First-principles data

At the r²SCAN-D4/SMD//B3LYP-D4 level, F⁻-mediated splitting of Si(OH)F₂-OSiH₃ (SiO₂ model cluster) at its Si–O bond under aqueous conditions (extra explicit waters: 2, etchant: 1 M, mechanism: associative, path: alternative to the lowest found) (remark: this method missed its lab check) shows a Gibbs free energy barrier at 25 °C (largest rise from the reactants or any preceding minimum) of 62.2 kJ/mol.